Calculated properties

## unsupported AlN(100) film (NaCl structure, Fm-3m, 12 cation layers), pristine surface
r2SCAN+rVV10 results
remark: not checked against measurements; the k-mesh can miss a band edge
energy from the valence band maximum to the vacuum level (average of both surfaces): 4.89 eV
electron affinity referenced to the mean vacuum level of the two surfaces: 1.11 eV
calculated band gap (counting any surface states): 3.77 eV

## amorphous WO3 with 4.1 OH/nm² (model of the native oxide on W), reaction [C4H9S]* + MoCl5 → Cl* + [C4H9S]MoCl4 at a full inhibitor layer of butanethiol (bound by BuSH + OH* → C4H9S* + H2O; 4.1 per nm²), 1.46 nm² supercell, gas pressure 10 Pa
transition-state theory on r2SCAN+rVV10 results
remark: not checked against measurements; a structure isn't fully relaxed; one patch of a glass that a learned potential made; other bonds change too; with estimated vibrations
Arrhenius activation energy for product desorption into the gas phase at 400 °C: 0.91 eV
log10 A (s⁻¹) for desorption of the gaseous product at 400 °C: 19.1
base-10 logarithm of the product desorption rate constant in s⁻¹ at 400 °C: 12.3

## TiN (Fm-3m, cubic), iodine trapped by the nitrogen vacancy, I adjacent to 6 Ti and 12 N
r2SCAN+rVV10 on rescaled r2SCAN geometries results
remark: not checked against measurements; the small cell strains the interstitial, raising its energy; the small cell strains the trapped impurity, raising its energy
binding energy of interstitial iodine to the vacancy excluding ZPE (positive for attraction): 6.65 eV
zero-point-corrected vacancy binding energy E_bind of interstitial I (ZPE from r2SCAN, positive when binding is favorable): 6.65 eV

## AlEt3 adsorbed on bare α-quartz SiO2(0001), closed by siloxane bridges, coverage 0.70 × 10¹⁴ cm⁻², molecular state
r2SCAN+rVV10 in VASP results
remark: not checked against measurements; counts from the monomer, though the vapour can be largely dimers
ΔE_ads (negative means binding): -0.69 eV

## removal of one hydrogen atom from an isolated CHF2CH2 molecule to leave CHF2CH, parent molecule: 2,2-difluoroethyl radical
r2SCAN-D4//ωB97X-D3(BJ) results
remark: not checked against measurements
bond dissociation energy at 0 K: 4.60 eV

## clean m-HfO2(-111), C atom (bonded to 3 H and C) of intact adsorbed acetic acid, at a coverage of 0.76/nm²
r2SCAN ΔSCF on r2SCAN+rVV10 geometries results
remark: not checked against measurements; at best metastable, as a reacted form is lower
C 1s BE shift (reference: C attached to C and 3 H in AcOH vapor): -1.50 eV
C 1s chemical shift in the initial-state approximation, referenced to carbon bonded to 3 H and one C in the free AcOH molecule: -0.19 eV
C 1s final-state shift vs. C with 3 H and one C as nearest neighbors in AcOH vapor: -1.31 eV

## the gas-phase reaction BMe2(NHEt) → BMe2(NH2) + C2H4
r2SCAN-D4//PBE0-D3(BJ) results
remark: not checked against measurements
reaction enthalpy change, ΔH_rxn (298 K): 74.0 kJ mol⁻¹

## rutile cell of 8 TiO2 formula units in which cerium replaces 3 of the titanium atoms, one quasi-random cell, stress-free, space group C2, the ideal rutile cell's axes a ≤ b, single domain at 0 K and fixed strain
DFT (LDA) results
remark: the same calculation in r2SCAN+rVV10 missed its lab check; the cell is polar, so this may be a frozen ferroelectric's response; undoped rutile TiO2 comes out much too soft
lowest principal static dielectric constant: 29.9
intermediate principal static dielectric constant: 48.1
static relative permittivity εr (maximum principal value): 52.4

## wurtzite-type AlN with calcium substituted on 8.33% and hafnium on 8.33% of the cation sites, (0001) film, in-plane biaxial strain 0%, a single quasi-random Al40Ca4Hf4N48 configuration
DFT-r2SCAN results
remark: not checked against measurements
unit-cell edge length a: 3.207 Å
c: 5.052 Å

## H-passivated Si(100)-2×1 with each dimer atom bonded to one H, reaction SiMe3(NMe2) → SiMe3* + NMe2* (opening one of the surface's Si-Si bonds; SiMe3(NMe2) = (dimethylamino)trimethylsilane), supercell area of 1.18 nm²
ωB97M-V//r2SCAN+rVV10 results
remark: r2SCAN+rVV10 missed its lab check on barriers
reaction barrier from the adsorbed state: 2.02 eV
saddle-point energy relative to the isolated reactants: 1.49 eV

## Al atom adsorbed on Al–Lu-terminated L12-Al3Lu(111), ideal, unreconstructed surface
DFT-PBEsol results
remark: not checked against measurements; this ideal face wouldn't be stable in equilibrium
300 °C effective formation energy referred to the bulk crystal at stoichiometry: 0.05 eV

## zinc-blende SiGe, zinc-on-silicon substitution (Zn_Si), ordered alloy, ground-state structure in each charge state
DFT-HSE06 results
remark: not checked against measurements
trap level Et − Ev (-/2-): 0.40 eV
linear pressure coefficient of ε(-1/-2) − E_VBM: 0 meV/GPa
pressure coefficient of the depth of the (-1/-2) charge transition level below the conduction band edge: -18 meV/GPa

## 2H-MoS2, indium-on-molybdenum substitution (In_Mo)
DFT-HSE06 results
remark: not checked against measurements
lowest stable net charge: -2 e

## surface reaction Ru(acac)3(ads) → Ru(acac)2(ads) + acac(ads) on Ru(0001) at an initial H coverage of 7.5 nm⁻², 1.59 nm² cell, acac: acetylacetonate
harmonic transition-state theory on rev-vdW-DF2 results
remark: this method missed its lab check on clean surfaces' barriers; any barrier to entering the layer is left out; DFT didn't follow the whole path; may be too fast, as any rise to the separated fragments isn't counted
log₁₀ of the reaction probability per gas-surface collision at 300 °C, without blocking by the layer: 0.0

## gas-phase dissociative electron attachment e⁻ + SiH2(iBu) → SiH2 + iBu⁻
CCSD(T)//ωB97X-D3(BJ) results
remark: not checked against measurements
thermodynamic energy threshold E_thr at 0 K: 2.52 eV

## regular near-interface Ge-Ge bond in a nitrided-GeO2/Ge(001) stack, 1.1 Å into the Ge from interface 2, total charge 0, reaction: among the atoms of Ge-Ge + H2O, a step that breaks Ge-Ge and O-H and forms Ge-H and Ge-H
HISS results
remark: one path at one site in one model; not checked against measurements
ΔE = E_final − E_initial: 1.08 eV

## asymmetric tilt boundary between (-1 1 0) and (0 0 -1) planes of two fcc Cu grains rotated by 90.0° about [110]
DFT-r2SCAN results
excess volume per area, ΔV/A: 0.17 Å
minimum Cu–Cu separation: 2.38 Å

## amorphous Si3N4 with 4.3 NH2 and 4.3 NH per nm², reaction N-H* + Mo(NtBu)2(NMe2)2 → N-Mo(NtBu)2(NMe2)* + HNMe2 (Mo(NtBu)2(NMe2)2 = bis(tert-butylimido)bis(dimethylamido)molybdenum) at a full inhibitor layer of acetic acid (bound by AcOH + NH2* → C2H3O2* + NH3; 4.3 per nm²), 1.16 nm² cell
r2SCAN+rVV10 results
remark: an unconfirmed saddle; one patch of a glass that a learned potential made; the slab has a lower form
transition-state H-N distance of the reacting pairs, shorter of the two: 1.04 Å
d_long(H-N) of the reacting pairs at the TS: 1.86 Å
transition-state Mo-N distance of the reacting pairs, shorter of the two: 2.24 Å
d_long(Mo-N) of the reacting pairs at the TS: 2.93 Å

## W(110) (clean surface), bis(acetylacetonato)dioxomolybdenum adsorbed on a full inhibitor layer of aniline (bound by aniline → C6H6N* + ½ H2; 2.0 per nm²), supercell area of 1.48 nm²
r2SCAN+rVV10 results
shortest O–W distance between the molecule and the surface (O in the molecule, W in the surface): 1.99 Å
shortest Mo–W distance between the molecule and the surface (Mo in the molecule, W in the surface): 2.70 Å
z(Mo, precursor) − z(top heavy atom, undisturbed layer): -0.3 Å
Bader charge of the adsorbate: -2.47 e

## PF* → F* + P* on Si-terminated CoSi2(111)
r2SCAN+rVV10//rev-vdW-DF2 results
remark: not checked against measurements
reaction energy for separately adsorbed reactants and products: -0.68 eV

## one S atom on free-standing graphene with a six-atom hole (one ring) whose 6 rim atoms are replaced by O
r2SCAN+rVV10 results
remark: r2SCAN+rVV10 missed the one such barrier measured; assumes that the spin changes freely
penetration barrier through the sheet from the landing site: 1.81 eV

## an isolated pair of neutral Be and Ba atoms, lowest electronic state found, relative to the separate atoms
scalar-relativistic LDA results
remark: not checked against measurements
E_int at R = 2.6 Å: 0.006 eV

## bare diamond(100), with symmetric dimers (2×1)
r2SCAN ΔSCF on r2SCAN+rVV10 geometries results
C 1s binding energy (interior line, about 3 Å deep, referenced to the vacuum level, calibrated to one measured line): 290.95 eV

## amorphous GaZnO_x (Ga/Zn = 1/5), Zn atom (bonded to 4 O; 3.87 Å from the defect) at interstitial H (charge -1; as a hydroxyl; nearest metals Zn at 2.4 Å, Zn at 2.4 Å, Zn at 2.4 Å, Ga at 2.9 Å and Zn at 2.9 Å)
DFT-r2SCAN results
remark: not checked against measurements; a learned potential made the glass; metals trap two of the electrons, and in HSE06 such forms are almost never as stable as charge +1; without the cell's charged background, about 0.2 eV higher per unit of positive charge; with the core hole its sign may differ
initial-state ΔBE(Zn 1s) vs. the Zn mean in the defect-free film: 0.69 eV
Zn 1s binding energy shift without final-state effects, relative to the same atom in the absence of the defect: 0.09 eV